| compound | space group | system | theory | remark | ²⁷Al Fermi contact coupling A$_{iso}$ [MHz] | axial part b of the aluminum-27 hyperfine interaction (A∥ = A$_{iso}$ + 2b) [MHz] |
|---|---|---|---|---|---|---|
| theta-Al2O3 | C2/m | F on O's site next to F on O's site, charge -1, spin 1/2, on the O site with 3 Al at a mean 1.83 Å and the O site with 3 Al at a mean 1.79 Å, about C1 symmetry, nucleus: Al with 2 O at 1.83 to 1.87 Å, 1 F at 1.98 Å and 1 Al at 2.46 Å, with the most spin | r2SCAN on HSE06 geometries | the isotropic part lacks core polarization | 53.2 | 32.4 |
| w-AlN | - | nearest-neighbor Y$_\text{Al}$–V$_\text{N}$ pair, charge -2, spin 1/2, about Cs symmetry, nucleus: Al with 3 N at 1.93 to 1.98 Å, 2.8 Å from the atom with the most spin | r2SCAN on HSE06 geometries | the isotropic part lacks core polarization | -73.8 | -4.61 |